First-principles data

Task: estimate the r²SCAN+rVV10 result for interstitial C inside the layer in free-standing monolayer 2H-WSe2 (remark: the same atoms are lower as another defect; not checked against measurements).
Answer: binding energy of the free neutral atom to the sheet (positive if bound) 4.01 eV

Task: estimate the HSE06 result for an in-layer sulfur interstitial in freestanding single-layer 2H-MoS₂ biaxially compressed by 2% (remark: the same atoms are lower as another defect; not checked against measurements).
Answer: binding energy of the free neutral atom to the sheet (positive if bound) -4.77 eV

Q: What does rev-vdW-DF2 give for isolated chromium adatom on an unsupported 2H-MoSe₂ monolayer (remark: not checked against measurements)?
A: The binding energy of the free neutral atom to the sheet (positive if bound) is 1.15 eV.